Relaxed structures from a DFT study of O on Te's site in Bi3SbTe6 (R-3m)

They can include metastable forms and reference structures, such as a clean host or a free molecule. Learned potentials proposed many of the starting structures, and made any amorphous part.

A periodic cell (Bi18OSb6Te35, charge -2), relaxed in r2SCAN+rVV10 with forces of up to 0.17 eV/Å left:
60
Lattice="-4.3691 -2.5225 -10.4233 8.7383 5.045 -10.4233 0 -15.1351 0" pbc="T T T"
Sb 4.415 -7.677 -18.784
Bi 4.329 -0.012 -18.815
Te 2.11 -13.889 -17.107
Te 4.425 -10.048 -17.109
Te 2.257 -6.348 -17.109
Te 4.365 -2.54 -17.061
Te 0.005 -5.08 -14.287
Te 2.21 -1.219 -14.289
Te 0.019 -12.686 -14.171
Te 4.413 -12.561 -14.177
Te 2.232 -8.794 -14.128
Te 6.443 -8.741 -14.092
Te 4.282 -5.045 -14.074
Te 6.658 -1.21 -14.111
Bi 2.167 -11.395 -12.458
Bi -1.958 -3.646 -12.464
Bi 1.974 -3.629 -12.458
Bi 4.401 0.036 -12.458
Bi -2.12 -11.48 -12.429
Bi 6.622 -11.285 -12.391
Bi 0.017 -7.565 -12.432
Sb 4.292 -7.494 -12.351
Bi 6.547 -3.751 -12.401
Sb 0.012 -0.474 -12.444
O -0.002 -2.409 -11.755
Te -2.161 -13.988 -10.366
Te -4.35 -10.08 -10.411
Te 0.005 -10.104 -10.395
Te 4.365 -10.081 -10.393
Te 6.534 -6.287 -10.388
Te -2.134 -6.22 -10.379
Te 2.116 -6.217 -10.377
Te -4.268 -2.499 -10.377
Te 4.286 -2.498 -10.402
Te 2.156 1.195 -10.381
Te 6.556 1.275 -10.399
Sb 4.309 -12.603 -8.452
Bi -1.706 -1.616 -8.471
Bi -0.022 -12.647 -8.377
Bi -2.141 -8.786 -8.36
Bi 4.341 -5.057 -8.358
Bi 6.567 -1.315 -8.414
Bi 2.158 -8.758 -8.349
Bi 6.611 -8.794 -8.343
Sb -0.08 -4.61 -8.32
Bi 2.103 -1.279 -8.212
Te -2.24 -11.382 -6.671
Te 2.236 -11.354 -6.698
Te 4.375 0.07 -6.674
Te 0.003 -7.496 -6.647
Te 4.374 -7.55 -6.606
Te -0.032 -15.144 -6.512
Te -2.196 -3.811 -6.52
Te 2.13 -3.794 -6.531
Te 2.148 -13.832 -3.844
Te -0.022 -10.079 -3.771
Te 2.139 -6.326 -3.666
Te 0.085 -2.531 -3.652
Bi -0.011 -12.563 -2.004
Sb 0.102 -5.017 -1.926

A periodic cell (Bi18OSb6Te35, charge -1, atomic moments summing to 0.5 μB), relaxed in r2SCAN+rVV10 with forces of up to 0.15 eV/Å left:
60
Lattice="-4.3691 -2.5225 -10.4233 8.7383 5.045 -10.4233 0 -15.1351 0" pbc="T T T"
Sb 4.427 -7.597 -18.873
Bi 4.344 -0.011 -18.779
Te 2.107 -13.899 -17.099
Te 4.443 -10.063 -17.127
Te 2.281 -6.358 -17.104
Te 4.363 -2.545 -17.057
Te 0.012 -5.07 -14.283
Te 2.203 -1.221 -14.271
Te 0.02 -12.701 -14.17
Te 4.415 -12.584 -14.187
Te 2.25 -8.803 -14.13
Te 6.461 -8.744 -14.104
Te 4.285 -5.045 -14.077
Te 6.651 -1.197 -14.114
Bi -2.118 -11.433 -12.479
Bi 2.154 -11.415 -12.476
Bi 6.609 -11.315 -12.425
Bi 0.025 -7.553 -12.424
Sb 4.32 -7.5 -12.385
Bi 6.533 -3.757 -12.417
Bi -1.924 -3.639 -12.441
Bi 1.979 -3.63 -12.436
Sb 0.027 -0.483 -12.412
Bi 4.4 0.03 -12.431
O 0.013 -2.418 -11.709
Te -2.16 -13.931 -10.369
Te -4.35 -10.096 -10.388
Te 0.015 -10.093 -10.406
Te 4.365 -10.09 -10.383
Te 6.554 -6.287 -10.397
Te -2.129 -6.238 -10.375
Te 2.146 -6.241 -10.374
Te -4.289 -2.498 -10.383
Te 4.294 -2.501 -10.392
Te 2.165 1.202 -10.37
Te 6.563 1.276 -10.398
Bi -0.004 -12.623 -8.359
Sb 4.308 -12.618 -8.445
Bi -2.189 -8.805 -8.406
Bi 2.206 -8.783 -8.393
Bi 6.555 -8.846 -8.4
Bi 6.551 -1.314 -8.4
Bi 4.364 -5.056 -8.344
Sb -0.029 -4.889 -8.261
Bi -2.051 -1.345 -8.318
Bi 2.07 -1.297 -8.237
Te -2.235 -11.36 -6.679
Te 2.248 -11.346 -6.684
Te 0.002 -7.436 -6.678
Te 4.335 0.046 -6.673
Te 4.398 -7.558 -6.61
Te -0.017 -15.094 -6.487
Te -2.165 -3.82 -6.535
Te 2.162 -3.818 -6.526
Te 2.178 -13.84 -3.83
Te -0.022 -10.069 -3.78
Te 2.151 -6.3 -3.686
Te 0.097 -2.533 -3.655
Bi 0.001 -12.575 -2.005
Sb 0.08 -4.996 -1.965

A periodic cell (Bi18OSb6Te35, charge +1, atomic moments summing to 0.6 μB), relaxed in r2SCAN+rVV10 with forces of up to 0.23 eV/Å left:
60
Lattice="-4.3691 -2.5225 -10.4233 8.7383 5.045 -10.4233 0 -15.1351 0" pbc="T T T"
Te 4.386 -12.583 -20.781
Te 4.372 -5.023 -20.796
Sb 4.399 -7.534 -18.863
Bi 4.323 -0.016 -18.786
Te 2.087 -13.896 -17.09
Te 4.397 -10.011 -17.053
Te 2.261 -6.334 -17.074
Te 4.35 -2.534 -17.009
Te 2.212 -1.212 -14.252
Te 4.357 -12.572 -14.194
Te 4.478 -5.131 -14.204
Te -0.035 -4.968 -14.194
Te -0.004 -12.744 -14.124
Te 2.224 -8.789 -14.113
Te 6.49 -8.769 -14.126
Te 6.636 -1.221 -14.128
Sb 0.03 -0.052 -12.63
Bi 6.54 -11.334 -12.459
Bi 2.313 -3.76 -12.525
Bi -2.316 -3.743 -12.517
Bi -2.192 -11.355 -12.371
Bi 2.206 -11.35 -12.371
Bi 0.009 -7.49 -12.44
Sb 4.375 -7.522 -12.416
O -0.005 -3.76 -12.447
Bi 6.578 -3.78 -12.439
Bi 4.406 0.059 -12.433
Te -2.174 -13.905 -10.377
Te 0 -10.073 -10.38
Te 4.366 -10.071 -10.39
Te 6.558 -6.294 -10.398
Te -2.161 -6.229 -10.358
Te 2.183 -6.242 -10.404
Te 4.33 -2.492 -10.38
Te 2.177 1.22 -10.404
Te 6.548 1.274 -10.402
Bi -0.001 -12.603 -8.391
Sb 4.315 -12.578 -8.44
Bi -2.231 -8.805 -8.384
Bi 2.218 -8.78 -8.4
Bi 6.531 -8.827 -8.352
Bi 4.368 -5.028 -8.356
Bi 6.547 -1.278 -8.349
Bi -2.231 -16.374 -8.222
Sb -0.052 -5.056 -8.244
Bi 2.207 -1.229 -8.162
Te -2.206 -11.365 -6.69
Te 2.234 -11.33 -6.697
Te 0.004 -7.427 -6.653
Te 4.381 -7.549 -6.589
Te -2.205 -3.838 -6.573
Te 4.358 0.095 -6.606
Te -0.013 -15.091 -6.5
Te 2.255 -3.79 -6.505
Te 2.162 -13.829 -3.825
Te 0.022 -10.062 -3.763
Te -0.106 -2.61 -3.801
Te 2.148 -6.288 -3.676
Bi -0.004 -12.566 -2.006
Sb 0.023 -5.003 -2.015

A periodic cell (Bi36OSb12Te71, charge -1, atomic moments summing to 0.6 μB), relaxed in r2SCAN+rVV10:
120
Lattice="-4.3691 -12.6126 10.4233 -13.1074 2.5225 10.4233 -13.1074 -2.5225 -10.4233" pbc="T T T"
Te -15.317 -3.792 -6.667
Te -15.289 -6.184 -3.731
Te -10.89 -6.169 -3.721
Te -17.368 -2.574 -3.731
Te -8.811 -2.575 -3.72
O -13.104 -2.519 -2.671
Bi -15.274 -8.774 -2.048
Sb -17.45 -5.028 -2.032
Sb -8.753 -5.021 -2.028
Bi -13.108 -4.74 -2.036
Bi -15.027 -1.41 -2.033
Bi -11.192 -1.41 -2.038
Bi -19.603 -1.272 -2.045
Bi -6.6 -1.272 -2.044
Te -15.279 -11.324 -0.027
Te -21.839 -7.563 -0.001
Te -17.473 -7.566 0.012
Te -8.73 -7.559 0.021
Te -13.101 -7.484 -0.019
Te -24.017 -3.777 -0.006
Te -19.658 -3.776 0.017
Te -6.537 -3.765 0.027
Te -17.4 -0.032 -0.013
Te -8.803 -0.033 -0.006
Te -4.38 -0.001 -0.006
Te -15.316 -3.792 0.073
Te -10.895 -3.79 0.072
Bi -19.675 -13.864 2.023
Bi -15.256 -13.844 2.002
Bi -21.848 -10.114 2.04
Sb -17.482 -10.101 2.019
Bi -13.088 -10.065 1.989
Bi -26.203 -2.513 2.034
Sb -21.847 -2.506 2.028
Sb -4.352 -2.51 2.038
Bi -24.033 -6.289 2.052
Bi -19.656 -6.305 2.059
Bi -15.309 -6.325 2.081
Bi -10.909 -6.31 2.07
Bi -6.558 -6.284 2.057
Bi -17.501 -2.52 2.087
Sb -13.114 -2.524 2.073
Bi -8.718 -2.521 2.077
Te -17.479 -12.572 3.716
Te -24.091 -8.865 3.75
Te -23.997 -1.268 3.726
Te -21.854 -12.624 3.796
Te -13.11 -12.603 3.764
Te -19.618 -8.877 3.753
Te -15.352 -8.892 3.755
Te -10.881 -8.876 3.758
Te -6.619 -8.862 3.756
Te -17.503 -5.059 3.845
Te -8.74 -5.055 3.841
Te -26.218 -5.031 3.817
Te -21.862 -4.985 3.759
Te -13.122 -5.006 3.784
Te -4.365 -4.978 3.766
Te -19.756 -1.276 3.76
Te -15.264 -1.289 3.787
Te -10.985 -1.295 3.781
Te -6.487 -1.276 3.767
Te -21.834 -7.562 6.628
Te -13.1 -7.58 6.62
Te -4.331 -7.538 6.608
Te -17.486 0.015 6.617
Te -8.691 0.02 6.614
Te -19.533 -11.387 6.696
Te -15.378 -11.385 6.701
Te -24.04 -11.317 6.674
Te -10.871 -11.318 6.681
Te -6.597 -11.309 6.673
Te -26.187 -7.591 6.68
Te -17.463 -7.631 6.68
Te -8.721 -7.62 6.677
Te -19.714 -3.736 6.68
Te -15.217 -3.744 6.688
Te -10.956 -3.743 6.68
Te -6.459 -3.727 6.675
Te -13.088 -0.046 6.679
Sb -26.188 -10.076 8.403
Bi -21.8 -10.111 8.376
Sb -17.469 -10.113 8.392
Bi -13.14 -10.123 8.38
Sb -8.737 -10.09 8.406
Bi -4.354 -10.065 8.369
Bi -24.022 -6.254 8.379
Bi -19.677 -6.314 8.389
Bi -15.277 -6.324 8.389
Bi -10.935 -6.321 8.384
Bi -6.525 -6.305 8.379
Bi -17.482 -2.501 8.387
Sb -13.097 -2.516 8.409
Bi -8.72 -2.5 8.384
Bi -15.309 1.258 8.382
Bi -10.89 1.262 8.377
Te -26.186 -12.609 10.403
Te -24.006 -8.81 10.412
Te -19.657 -8.823 10.442
Te -15.283 -8.828 10.442
Te -10.928 -8.832 10.421
Te -6.546 -8.821 10.414
Te -17.471 -5.04 10.434
Te -13.101 -5.04 10.428
Te -15.291 -1.255 10.423
Te -17.474 -12.581 10.494
Bi -10.938 -11.357 12.424
Bi -24.006 -11.332 12.415
Sb -21.836 -7.553 12.443
Sb -13.104 -7.562 12.447
Bi -19.664 -11.328 12.497
Bi -15.288 -11.333 12.495
Bi -17.47 -7.578 12.48
Bi -15.271 -3.764 12.473
Te -21.875 -10.019 14.184
Te -13.096 -10.025 14.185
Te -15.239 -6.333 14.183
Te -17.487 -10.083 14.268
Te -15.196 -8.776 17.099
Te -17.471 -10.082 20.822

A periodic cell (Bi36OSb12Te71), relaxed in r2SCAN+rVV10:
120
Lattice="-4.3691 -12.6126 10.4233 -13.1074 2.5225 10.4233 -13.1074 -2.5225 -10.4233" pbc="T T T"
Te -15.307 -3.788 -6.704
Te -15.299 -6.165 -3.698
Te -10.898 -6.172 -3.693
Te -17.363 -2.597 -3.694
Te -8.84 -2.595 -3.691
O -13.108 -2.518 -2.576
Bi -15.275 -8.771 -2.046
Sb -17.458 -5.037 -2.031
Sb -8.748 -5.037 -2.024
Bi -19.6 -1.274 -2.038
Bi -6.606 -1.283 -2.027
Bi -13.102 -4.734 -1.942
Bi -15.026 -1.407 -1.942
Bi -11.18 -1.406 -1.938
Te -15.27 -11.314 -0.042
Te -21.839 -7.565 -0.002
Te -17.468 -7.576 0.024
Te -8.73 -7.56 0.034
Te -13.099 -7.436 -0.041
Te -24.013 -3.774 -0.009
Te -19.66 -3.767 0.031
Te -6.538 -3.765 0.041
Te -17.362 -0.052 -0.035
Te -8.848 -0.063 -0.035
Te -4.397 -0.012 -0.019
Te -15.326 -3.801 0.106
Te -10.879 -3.796 0.106
Bi -19.662 -13.876 1.998
Bi -15.282 -13.86 1.977
Bi -21.849 -10.099 2.012
Sb -17.481 -10.085 1.994
Bi -13.091 -10.083 2
Bi -24.03 -6.286 2.033
Bi -19.651 -6.296 2.041
Bi -26.202 -2.514 2.021
Sb -21.84 -2.51 2.001
Sb -4.352 -2.518 2.012
Bi -15.3 -6.325 2.091
Bi -10.903 -6.318 2.094
Bi -6.544 -6.287 2.054
Bi -17.498 -2.511 2.095
Sb -13.101 -2.515 2.092
Bi -8.698 -2.515 2.101
Te -17.471 -12.582 3.694
Te -13.091 -12.595 3.736
Te -24.072 -8.853 3.723
Te -19.604 -8.884 3.722
Te -15.346 -8.907 3.738
Te -10.866 -8.886 3.743
Te -6.603 -8.855 3.743
Te -4.344 -4.955 3.746
Te -21.848 -4.95 3.733
Te -19.747 -1.256 3.746
Te -23.989 -1.248 3.708
Te -21.849 -12.625 3.758
Te -26.196 -5.019 3.788
Te -17.489 -5.05 3.825
Te -13.108 -4.99 3.786
Te -8.713 -5.046 3.833
Te -15.244 -1.282 3.788
Te -10.962 -1.285 3.788
Te -6.451 -1.274 3.761
Te -21.841 -7.567 6.648
Te -13.118 -7.591 6.648
Te -4.35 -7.539 6.626
Te -17.508 -0.004 6.641
Te -8.699 0.001 6.633
Te -19.541 -11.395 6.728
Te -15.408 -11.4 6.731
Te -24.05 -11.319 6.698
Te -10.892 -11.333 6.704
Te -6.619 -11.312 6.693
Te -26.192 -7.6 6.696
Te -17.476 -7.647 6.709
Te -8.733 -7.64 6.701
Te -15.237 -3.754 6.715
Te -19.728 -3.744 6.709
Te -10.969 -3.749 6.71
Te -6.469 -3.735 6.695
Te -13.099 -0.071 6.701
Sb -26.19 -10.076 8.412
Bi -21.798 -10.108 8.387
Sb -17.475 -10.102 8.401
Bi -13.153 -10.127 8.396
Sb -8.756 -10.104 8.415
Bi -4.358 -10.062 8.367
Bi -24.021 -6.255 8.387
Bi -19.679 -6.316 8.409
Bi -15.279 -6.324 8.41
Bi -10.934 -6.325 8.389
Bi -6.531 -6.309 8.389
Bi -17.481 -2.505 8.41
Sb -13.103 -2.526 8.422
Bi -8.72 -2.501 8.399
Bi -15.317 1.252 8.376
Bi -10.887 1.259 8.375
Te -26.173 -12.604 10.389
Te -23.996 -8.804 10.398
Te -10.947 -8.849 10.413
Te -6.555 -8.827 10.399
Te -17.47 -5.04 10.441
Te -13.1 -5.042 10.429
Te -15.289 -1.254 10.421
Te -17.473 -12.566 10.527
Te -19.658 -8.823 10.454
Te -15.282 -8.832 10.453
Bi -24.019 -11.33 12.429
Bi -10.912 -11.347 12.446
Sb -13.102 -7.553 12.425
Sb -21.818 -7.546 12.419
Bi -19.666 -11.319 12.521
Bi -15.272 -11.323 12.519
Bi -17.464 -7.567 12.473
Bi -15.27 -3.763 12.464
Te -21.869 -10.002 14.171
Te -13.074 -9.998 14.175
Te -15.215 -6.324 14.16
Te -17.466 -10.063 14.255
Te -15.207 -8.783 17.112
Te -17.47 -10.084 20.813

A periodic cell (Bi18OSb6Te35), relaxed in HSE06:
60
Lattice="-4.3691 -2.5225 -10.4233 8.7383 5.045 -10.4233 0 -15.1351 0" pbc="T T T"
Sb 4.365 -7.572 -18.887
Bi 4.384 -0.011 -18.838
Te 4.398 -10.027 -17.185
Te 2.141 1.235 -17.182
Te 2.242 -6.361 -17.137
Te 4.391 -2.54 -17.096
Te 2.299 -8.862 -14.151
Te 6.452 -8.856 -14.152
Te 4.376 -5.09 -14.195
Te 0.017 -5.048 -14.248
Te 6.582 -1.147 -14.152
Te 0.084 -12.687 -14.148
Te 2.167 -1.153 -14.15
O 4.364 2.518 -12.992
Bi -2.154 -11.366 -12.499
Bi 0.062 -7.574 -12.513
Sb 4.39 -7.549 -12.523
Bi -2.187 -3.818 -12.51
Bi 2.187 -3.75 -12.498
Bi 6.58 -3.729 -12.514
Sb 0 -0.003 -12.528
Bi 2.442 -11.506 -12.39
Bi 4.365 0.3 -12.391
Bi 6.299 3.634 -12.376
Te -2.211 -13.87 -10.461
Te 0.09 -10.148 -10.498
Te -2.155 -6.32 -10.462
Te 2.181 -6.278 -10.454
Te 6.559 -6.275 -10.459
Te -0.01 -2.549 -10.459
Te 4.366 -2.417 -10.499
Te 8.641 4.987 -10.522
Te 4.368 -10.036 -10.376
Te 2.136 1.232 -10.369
Te 6.601 1.229 -10.375
Sb -0.007 -5.049 -8.465
Bi -0.051 -12.617 -8.383
Bi -2.21 -8.836 -8.419
Bi 2.145 -8.805 -8.375
Bi 6.554 -8.813 -8.413
Bi 4.351 -5.066 -8.42
Bi -2.189 -1.265 -8.443
Bi 2.155 -1.305 -8.383
Bi 6.556 -1.31 -8.373
Sb 4.342 2.505 -8.376
Te -2.116 -3.794 -6.76
Te -2.255 -11.379 -6.708
Te 2.221 -11.37 -6.7
Te -0.015 -7.492 -6.712
Te 4.364 -7.542 -6.672
Te 2.126 -3.835 -6.71
Te -0.045 -0.027 -6.673
Te 4.372 0.038 -6.701
Te 0.008 -10.079 -3.822
Te 2.153 -6.28 -3.771
Te 2.229 1.288 -3.761
Te -0.073 -2.6 -3.73
Bi -0.031 -12.601 -2.085
Sb 0.027 -5.04 -2.101
Te 0.024 -7.588 -0.031

A periodic cell (Bi18OSb6Te35, charge -1, net moment 1 μB), relaxed in HSE06:
60
Lattice="-4.3691 -2.5225 -10.4233 8.7383 5.045 -10.4233 0 -15.1351 0" pbc="T T T"
Sb 4.367 -7.572 -18.878
Bi 4.37 -0.025 -18.837
Te 4.391 -10.021 -17.194
Te 2.147 1.237 -17.172
Te 2.242 -6.359 -17.146
Te 4.388 -2.536 -17.103
Te 0.015 -5.053 -14.227
Te 4.375 -5.098 -14.183
Te 0.076 -12.676 -14.146
Te 2.29 -8.867 -14.137
Te 6.461 -8.855 -14.143
Te 2.171 -1.166 -14.147
Te 6.573 -1.152 -14.139
O 4.37 2.521 -13.053
Bi -2.156 -11.352 -12.488
Bi 0.049 -7.578 -12.499
Sb 4.39 -7.569 -12.502
Bi -2.19 -3.802 -12.493
Bi 2.198 -3.76 -12.487
Bi 6.57 -3.738 -12.5
Sb 0.025 0.012 -12.511
Bi 2.443 -11.508 -12.45
Bi 4.365 0.301 -12.45
Bi 6.281 3.623 -12.432
Te -2.197 -13.864 -10.451
Te 0.052 -10.136 -10.467
Te -2.164 -6.313 -10.458
Te 6.56 -6.287 -10.456
Te 4.358 -2.456 -10.466
Te 8.69 5.015 -10.482
Te 4.369 -10.059 -10.391
Te 2.183 -6.298 -10.45
Te 0.003 -2.541 -10.449
Te 2.153 1.241 -10.372
Te 6.583 1.242 -10.39
Bi -2.173 -8.864 -8.455
Sb -0.005 -5.046 -8.456
Bi 4.344 -5.02 -8.455
Bi -2.218 -1.282 -8.477
Bi -0.039 -12.63 -8.379
Bi 2.158 -8.801 -8.377
Bi 6.534 -8.818 -8.412
Bi 2.151 -1.288 -8.379
Bi 6.567 -1.301 -8.376
Sb 4.339 2.504 -8.378
Te -2.114 -3.803 -6.772
Te -2.253 -11.377 -6.71
Te 2.226 -11.374 -6.705
Te -0.015 -7.492 -6.722
Te 4.366 -7.547 -6.677
Te 2.128 -3.834 -6.71
Te -0.042 -0.025 -6.67
Te 4.371 0.044 -6.706
Te 0.002 -10.077 -3.802
Te 2.145 -6.276 -3.76
Te -0.066 -2.593 -3.723
Te 2.239 1.292 -3.744
Bi -0.018 -12.611 -2.069
Sb 0.011 -5.028 -2.082
Te 0.009 -7.575 -0.027

A periodic cell (Bi18OSb6Te35, charge -2), relaxed in HSE06:
60
Lattice="-4.3691 -2.5225 -10.4233 8.7383 5.045 -10.4233 0 -15.1351 0" pbc="T T T"
Sb 4.378 -7.574 -18.862
Bi 4.369 -0.038 -18.832
Te 4.396 -10.01 -17.195
Te 2.246 -6.365 -17.153
Te 2.174 1.251 -17.151
Te 4.398 -2.54 -17.111
Te 0.015 -5.058 -14.208
Te 4.376 -5.108 -14.162
Te 0.078 -12.658 -14.137
Te 2.289 -8.877 -14.115
Te 6.48 -8.849 -14.122
Te 2.189 -1.174 -14.135
Te 6.565 -1.149 -14.117
O 4.423 2.553 -13.091
Bi 2.456 -11.509 -12.499
Bi -2.156 -11.338 -12.482
Bi 0.039 -7.584 -12.488
Sb 4.396 -7.591 -12.466
Bi -2.178 -3.785 -12.473
Bi 2.211 -3.769 -12.481
Bi 6.56 -3.745 -12.489
Sb 0.067 0.037 -12.482
Bi 4.37 0.311 -12.498
Bi 6.291 3.63 -12.448
Te 0.059 -10.145 -10.463
Te -2.169 -6.308 -10.452
Te 6.562 -6.295 -10.452
Te 4.354 -2.446 -10.463
Te -2.174 -13.855 -10.434
Te 4.374 -10.076 -10.385
Te 2.19 -6.314 -10.445
Te 0.022 -2.525 -10.432
Te 2.182 1.258 -10.355
Te 6.571 1.257 -10.382
Bi -2.14 -8.887 -8.493
Bi 4.342 -4.98 -8.494
Bi -2.218 -1.28 -8.491
Bi -0.013 -12.634 -8.371
Bi 2.166 -8.787 -8.377
Bi 6.521 -8.813 -8.407
Sb 0 -5.035 -8.435
Bi 2.16 -1.263 -8.37
Bi 6.584 -1.301 -8.377
Sb 4.348 2.509 -8.347
Te -2.103 -3.803 -6.772
Te -2.252 -11.372 -6.71
Te 2.231 -11.364 -6.698
Te -0.019 -7.487 -6.728
Te 4.367 -7.537 -6.685
Te 2.135 -3.833 -6.71
Te -0.021 -0.013 -6.654
Te 4.385 0.045 -6.7
Te -0.001 -10.073 -3.783
Te 2.136 -6.271 -3.74
Te -0.052 -2.579 -3.699
Te 2.26 1.304 -3.712
Bi 0.002 -12.61 -2.051
Sb -0.005 -5.011 -2.043
Te -0.002 -7.562 -0.022
Te -0.006 -0.005 -0.02

A periodic cell (Bi18OSb6Te35, charge +2), relaxed in HSE06 with forces of up to 0.20 eV/Å left:
60
Lattice="-4.3691 -2.5225 -10.4233 8.7383 5.045 -10.4233 0 -15.1351 0" pbc="T T T"
Sb 4.326 -7.645 -18.911
Bi 4.331 -0.052 -18.776
Te 4.36 -10.053 -17.182
Te 2.103 1.189 -17.156
Te 2.236 -6.468 -17.077
Te 4.332 -2.54 -17.003
Te 6.384 -8.488 -14.422
Te -0.009 -5.071 -14.309
Te 4.321 -5.111 -14.163
Te -0.005 -12.694 -14.128
Te 2.188 -8.819 -14.128
Te 2.132 -1.266 -14.116
Te 6.583 -1.275 -14.116
O 6.116 -10.308 -13.843
Bi -2.264 -11.409 -12.488
Bi -0.04 -7.529 -12.519
Sb 4.313 -7.49 -12.514
Bi 2.091 -3.857 -12.466
Bi -2.136 -3.842 -12.53
Bi 6.605 -3.834 -12.482
Sb -0.012 -0.023 -12.472
Bi 1.995 -11.261 -12.291
Bi 4.352 -0.275 -12.246
Bi 6.692 3.606 -12.189
Te -2.231 -13.91 -10.458
Te -0.009 -10.132 -10.497
Te -2.188 -6.317 -10.461
Te 4.34 -2.573 -10.452
Te 8.676 5 -10.52
Te 4.361 -10.137 -10.394
Te 2.155 -6.323 -10.439
Te 6.532 -6.334 -10.433
Te -0.031 -2.558 -10.433
Te 2.157 1.216 -10.412
Te 6.547 1.072 -10.286
Sb -0.028 -5.073 -8.455
Sb 4.339 2.455 -8.45
Bi -0.04 -12.676 -8.39
Bi 6.495 -8.891 -8.41
Bi 2.173 -8.902 -8.345
Bi -2.291 -8.77 -8.333
Bi 4.342 -5.216 -8.28
Bi 6.521 -1.356 -8.269
Bi -2.149 -1.273 -8.314
Bi 2.125 -1.309 -8.348
Te -2.256 -11.363 -6.787
Te 2.219 -11.442 -6.7
Te -0.016 -7.519 -6.711
Te 2.094 -3.864 -6.699
Te -2.13 -3.84 -6.715
Te 4.337 0.006 -6.664
Te -0.038 -15.153 -6.597
Te 4.337 -7.669 -6.588
Te -0.031 -10.108 -3.881
Te 2.1 -6.321 -3.782
Te 2.244 1.278 -3.771
Te 0.009 -2.671 -3.693
Bi -0.003 -12.57 -2.132
Sb 0.044 -5.112 -2.064
Te -0.003 -7.624 -0.027

A periodic cell (Bi18OSb6Te35, charge +1, net moment 1 μB), relaxed in HSE06 with forces of up to 0.16 eV/Å left:
60
Lattice="-4.3691 -2.5225 -10.4233 8.7383 5.045 -10.4233 0 -15.1351 0" pbc="T T T"
Sb 4.32 -7.643 -18.899
Bi 4.329 -0.063 -18.788
Te 4.354 -10.06 -17.186
Te 2.11 1.18 -17.152
Te 2.237 -6.48 -17.071
Te 4.366 -2.558 -17.031
Te 6.387 -8.493 -14.41
Te 0.012 -5.063 -14.269
Te 0.005 -12.705 -14.134
Te 2.197 -8.847 -14.119
Te 4.321 -5.105 -14.148
Te 2.158 -1.232 -14.113
Te 6.573 -1.247 -14.114
O 6.071 -10.311 -13.858
Bi -2.244 -11.411 -12.476
Bi -0.022 -7.545 -12.508
Sb 4.307 -7.491 -12.513
Bi -2.152 -3.846 -12.513
Sb -0.001 -0.024 -12.481
Bi 2.134 -3.801 -12.432
Bi 6.568 -3.789 -12.448
Bi 4.373 0 -12.379
Bi 2.066 -11.341 -12.307
Bi 6.583 3.533 -12.233
Te 8.619 4.961 -10.551
Te -2.227 -13.917 -10.455
Te 0.035 -10.17 -10.509
Te -2.183 -6.329 -10.457
Te 4.358 -10.16 -10.385
Te 2.151 -6.335 -10.432
Te 6.531 -6.342 -10.426
Te -0.031 -2.559 -10.428
Te 4.341 -2.523 -10.419
Te 2.156 1.196 -10.387
Te 6.545 1.055 -10.271
Bi -0.031 -12.682 -8.384
Bi 6.478 -8.878 -8.404
Bi -2.255 -8.798 -8.364
Sb -0.023 -5.077 -8.44
Bi 4.336 -5.099 -8.373
Sb 4.338 2.441 -8.418
Bi 2.187 -8.882 -8.339
Bi 6.509 -1.375 -8.274
Bi -2.181 -1.289 -8.348
Bi 2.144 -1.333 -8.349
Te -2.254 -11.372 -6.779
Te 2.219 -11.449 -6.69
Te -0.012 -7.522 -6.708
Te 2.088 -3.882 -6.68
Te -2.133 -3.846 -6.723
Te 4.338 -7.625 -6.626
Te -0.065 -0.044 -6.616
Te 4.339 -0.012 -6.642
Te -0.049 -10.101 -3.839
Te 2.107 -6.33 -3.777
Te 2.239 1.268 -3.758
Te -0.005 -2.684 -3.69
Bi -0.006 -12.577 -2.103
Sb 0.04 -5.113 -2.071
Te 0 -7.635 -0.019

A periodic cell (Bi18OSb6Te35), relaxed in DD-RSH-CAM with forces of up to 0.15 eV/Å left:
60
Lattice="-4.3691 -2.5225 -10.4233 8.7383 5.045 -10.4233 0 -15.1351 0" pbc="T T T"
Sb 4.366 -7.571 -18.881
Bi 4.382 -0.013 -18.829
Te 4.398 -10.03 -17.159
Te 2.143 1.235 -17.155
Te 2.241 -6.361 -17.109
Te 4.391 -2.539 -17.062
Te 0.016 -5.049 -14.286
Te 0.089 -12.682 -14.173
Te 2.296 -8.869 -14.178
Te 6.454 -8.864 -14.179
Te 4.375 -5.088 -14.223
Te 2.174 -1.15 -14.176
Te 6.574 -1.146 -14.179
O 4.363 2.518 -12.998
Bi -2.155 -11.368 -12.511
Bi 0.062 -7.573 -12.523
Sb 4.389 -7.552 -12.527
Bi -2.186 -3.818 -12.521
Bi 2.185 -3.75 -12.509
Bi 6.581 -3.729 -12.524
Sb -0.001 -0.004 -12.532
Bi 2.446 -11.508 -12.404
Bi 4.365 0.306 -12.405
Bi 6.294 3.631 -12.39
Te -2.211 -13.871 -10.462
Te 0.09 -10.149 -10.5
Te -2.156 -6.322 -10.463
Te 2.183 -6.278 -10.455
Te 6.557 -6.275 -10.46
Te -0.011 -2.548 -10.46
Te 4.366 -2.417 -10.501
Te 8.64 4.986 -10.524
Te 4.368 -10.037 -10.376
Te 2.136 1.232 -10.37
Te 6.601 1.229 -10.375
Sb -0.005 -5.048 -8.459
Bi -0.048 -12.62 -8.373
Bi -2.21 -8.836 -8.409
Bi 2.15 -8.805 -8.365
Bi 6.55 -8.814 -8.404
Bi 4.351 -5.066 -8.411
Bi -2.187 -1.264 -8.434
Bi 2.155 -1.301 -8.372
Bi 6.558 -1.307 -8.363
Sb 4.342 2.506 -8.373
Te -2.251 -11.378 -6.679
Te 2.22 -11.368 -6.67
Te -0.015 -7.493 -6.684
Te -2.118 -3.793 -6.734
Te 2.128 -3.833 -6.681
Te 4.373 0.037 -6.671
Te 4.365 -7.541 -6.637
Te -0.044 -0.026 -6.636
Te 0.007 -10.08 -3.859
Te 2.225 -13.849 -3.79
Te 2.154 -6.281 -3.799
Te -0.079 -2.595 -3.757
Bi -0.031 -12.6 -2.096
Sb 0.024 -5.039 -2.105
Te 0.025 -7.586 -0.032
